Computed values

A substitutional Sb impurity at the Zn site in BeZnS<sub>2</sub> [Pna2<sub>1</sub>, no. 33] (1-in-8 replacement) was studied in hybrid DFT (HSE06), where its energy of substitution equals 4.15 eV.
Within HSE06+D3(BJ), N substituting for S (site 1 of 2) in Pt2SSe2Te [Cm] (1 in 6) (remark: doubtful: it includes the strain energy of another functional's geometry) is found to have an energy of substitution of 4.32 eV.
A substitutional Nb impurity at the vanadium site in VNi<sub>2</sub>Ga [I4/mmm, no. 139] (1-in-8 replacement) was studied in MS-B86bl (remark: doubtful: it includes the strain energy of another functional's geometry), where its energy of substitution equals -0.19 eV.
A substitutional As impurity at the Se site (site 4 of 5) in Mo<sub>3</sub>VS<sub>3</sub>Se<sub>5</sub> [P3m1, no. 156] (1-in-15 replacement) was studied in r²SCAN+D3(BJ), where its energy of substitution equals 1.62 eV.
Within vdW-DF3-opt1, a substitutional In impurity at the Si site (site 2 of 2) in W<sub>2</sub>TiSi<sub>2</sub>C<sub>5</sub> [R3m, no. 160] (1-in-8 replacement) (remark: doubtful: it includes the strain energy of another functional's geometry) is found to have an energy of substitution of 2.25 eV.
A substitutional Ge impurity at the Ga site (next to 8 Ga, 2 La and 2 Sc) in LaScGa<sub>6</sub> [P4/mmm, no. 123] (1-in-24 replacement) was studied in r²SCAN+rVV10, where its energy of substitution equals -0.03 eV.
A substitutional Bi impurity at the Se site in PbB<sub>2</sub>Se<sub>4</sub> [I422, no. 97] (1-in-16 replacement) was studied in DFT (PBEsol), where its energy of substitution equals 2.51 eV.
A substitutional Li impurity at the Al site in tetragonal Pt<sub>3</sub>Al [P4/mbm, no. 127] (1-in-8 replacement) was studied in SevenNet-l3i5 (machine-learned potential), where its energy of substitution equals 1.17 eV.
Within MACE-MPA-0 (machine-learned potential), a substitutional Cu impurity at the Cd site in ordered RbMg<sub>0.5</sub>Cd<sub>0.5</sub>F<sub>3</sub> [Fm-3m, no. 225] (1-in-4 replacement) is found to have an energy of substitution of 2.36 eV.
Within MACE-MPA-0 (machine-learned potential), a substitutional Fe impurity at the vanadium site in TaNb<sub>4</sub>VN<sub>6</sub> [R3, no. 146] (1-in-4 replacement) is found to have an energy of substitution of 1.92 eV.
Within vdW-DF3-opt2, a substitutional Na impurity at the Li site in RbLiMoO<sub>4</sub> [Cc, no. 9] (1-in-4 replacement) (remark: doubtful: it includes the strain energy of another functional's geometry) is found to have an energy of substitution of 0.88 eV.
In substituting for Al in HfTi2Al4 [I4/mmm] (1 in 16) was studied in DFT (LDA) (remark: doubtful: it includes the strain energy of another functional's geometry), where its energy of substitution equals 0.45 eV.
Within MACE-MPA-0 (machine-learned potential), a substitutional Lu impurity at the Pt site in fluorite-type PtSn<sub>2</sub> (1-in-8 replacement) is found to have an energy of substitution of 1.60 eV.
Within r²SCAN+SOC, a substitutional Sn impurity at the In site in Hf<sub>6</sub>In<sub>2</sub>S [Fm-3m, no. 225] (1-in-8 replacement) (remark: doubtful) is found to have an energy of substitution of 0.03 eV.
A substitutional Co impurity at the Pd site (site 1 of 3) in Sr<sub>2</sub>Pd<sub>4</sub>InAs<sub>3</sub> [C222, no. 21] (1-in-12 replacement) was studied in DFT (r2SCAN), where its energy of substitution equals 0.66 eV.
A substitutional Ga impurity at the Zn site (site 1 of 5) in CdZn<sub>5</sub>SSe<sub>5</sub> [P3m1, no. 156] (1-in-15 replacement) was studied in DFT (r2SCAN), where its energy of substitution equals 1.55 eV.
A substitutional Zn impurity at the Al site (site 4 of 6) in Co<sub>7</sub>Al<sub>12</sub> [P-1, no. 2] (1-in-24 replacement) was studied in PET-OMat-S (machine-learned potential), where its energy of substitution equals 0.84 eV.
Within DFT (r2SCAN), a substitutional In impurity at the Sn site in Mg<sub>7</sub>Sn [I4/mmm, no. 139] (1-in-9 replacement) is found to have an energy of substitution of 0.05 eV.
A substitutional Ta impurity at the Ti site in Ti<sub>2</sub>ZnN [P6<sub>3</sub>/mmc, no. 194] (1-in-16 replacement) was studied in DFT (r2SCAN), where its energy of substitution equals 0.97 eV.
Within rVV10, a substitutional P impurity at the Se site (next to 3 Mo) in TiMo<sub>3</sub>Se<sub>6</sub>Te<sub>2</sub> [Imm2, no. 44] (1-in-12 replacement) is found to have an energy of substitution of 0.97 eV.
A substitutional Pt impurity at the Pd site in ThPdPb [F-43m, no. 216] (1-in-8 replacement) was studied in MACE-MPA-0 (machine-learned potential), where its energy of substitution equals -0.48 eV.
A substitutional Br impurity at the Te site (4-fold site) in Pd<sub>3</sub>Te<sub>4</sub> [C2/m, no. 12] (1-in-16 replacement) was studied in DFT (PBEsol), where its energy of substitution equals 0.12 eV.
A substitutional Au impurity at the vanadium site in VIr<sub>3</sub> [Pm-3m, no. 221] (1-in-8 replacement) was studied in SOGGA, where its energy of substitution equals 3.31 eV.
A substitutional Mn impurity at the Ni site in Heusler LiNi<sub>2</sub>Ge (1-in-16 replacement) was studied in r²SCAN+rVV10, where its energy of substitution equals 0.32 eV.
Ni substituting for Pt in PtZn7 [Fm-3m] (1 in 4) was studied in DFT (PBEsol), where its energy of substitution equals 0.71 eV.
A substitutional Ge impurity at the Si site (site 1 of 5) in CoNi<sub>4</sub>Si<sub>10</sub> [C2/m, no. 12] (1-in-30 replacement) was studied in r²SCAN+SOC (remark: doubtful: it includes the strain energy of another functional's geometry), where its energy of substitution equals 0.62 eV.
A substitutional Nb impurity at the Zr site in Sc<sub>3</sub>ZrSn<sub>2</sub> [P-4m2, no. 115] (1-in-4 replacement) was studied in hybrid DFT (HSE06) (remark: doubtful: it includes the strain energy of another functional's geometry), where its energy of substitution equals 0.40 eV.
Within DFT (PBEsol), a substitutional Fe impurity at the Ir site in Mo<sub>6</sub>IrPt [Pm-3, no. 200] (1-in-4 replacement) is found to have an energy of substitution of 0.51 eV.
Within DFT (r2SCAN), a substitutional Ga impurity at the Al site (site 1 of 3) in Sr<sub>2</sub>MgIn<sub>3</sub>Al<sub>4</sub> [P-4m2, no. 115] (1-in-16 replacement) is found to have an energy of substitution of -0.15 eV.
A substitutional Sb impurity at the Zn site (3-fold site) in CdZnSiO<sub>4</sub> [Cm, no. 8] (1-in-4 replacement) was studied in PET-OMat-S+D3(BJ) (machine-learned potential), where its energy of substitution equals 1.30 eV.
Within DFT (PBEsol), a substitutional N impurity at the C site in V<sub>3</sub>AlC<sub>2</sub> [P6<sub>3</sub>/mmc, no. 194] (1-in-16 replacement) is found to have an energy of substitution of -1.22 eV.
A substitutional Ge impurity at the In site (site 3 of 3) in ordered In<sub>0.75</sub>Ga<sub>0.25</sub>As [P-4m2, no. 115] (1-in-12 replacement) was studied in r²SCAN+D3(BJ) (remark: doubtful: it includes the strain energy of another functional's geometry), where its energy of substitution equals 1.26 eV.